Calculated properties

crystal; space group; functional; avg. Im ε_inter for λ from 800 to 2500 nm
La2ScPt4Ge3; P-4m2; DFT (r2SCAN); 29
Ca5Pt2Sb; I4/mcm; DFT (r2SCAN); 21
Ca2TiIr4Ge3; P-4m2; DFT (r2SCAN); 25
La5CTe4; I4; r2SCAN+rVV10; 5.7
Ti2TaFe3; P4/mmm; DFT (r2SCAN); 33
YV2Co2; I4/mmm; DFT (r2SCAN); 26
Hf2TiNiCu2Al3; Amm2; DFT (r2SCAN); 41
ordered Zr2Sn0.5Si0.5C; P-6m2; DFT (r2SCAN); 26
PdPt2Sn6; P-3m1; DFT (r2SCAN); 28
Sc4MoSi3; I4/mcm; DFT (r2SCAN); 29
Ce2Ni2Sn; Immm; DFT (r2SCAN); 35
Zr2Cu3AuAl2; P3m1; DFT (r2SCAN); 21
LaRhIr2Ga4; R-3m; DFT (r2SCAN); 30
Ta5N6; P63/mcm; DFT (r2SCAN); 14
Zr4AlGeC2; P-6m2; DFT (r2SCAN); 28
Pd5Cu2Au4; C2/m; DFT (r2SCAN); 42